compound, case, functional, remark, transition-state Bader charge of the reacting Ru atom [e], transition-state Bader charge of the reacting O atom [e], transition-state Bader charge of the reacting Hf atom [e], transition-state Bader charge of the reacting C atom [e]
clean ruthenium (0001) surface, "reaction [C6H15O3Si]* + HfCp2Me2 → Me* + [C6H15O3Si]Hf(C5H5)2Me* (HfCp2Me2 = bis(cyclopentadienyl)dimethylhafnium) at a full inhibitor layer of trimethoxy(propyl)silane (bound by Si(nPr)(OMe)3 → SiC6H15O3* + ½ H2; 1.9 per nm²), supercell area of 1.57 nm²", r2SCAN+rVV10, an unconfirmed saddle, 0.08, -1.41, 2.18, -0.44